## InGaZnO<sub>4</sub> in a low-density amorphous state at 5.53 g/cm³, O vacancy (charge +1; the missing O was bonded to 1 In and 2 Ga; nearest metals Ga at 1.7 Å, In at 2.2 Å, Ga at 2.5 Å, Zn at 3.0 Å and Ga at 3.5 Å)
HSE results
remark: not checked against measurements; a learned potential made the glass; it may ionize in a larger cell
energy relative to the mean of the two neighbouring charge states (positive if this form is never stable): 0.67 eV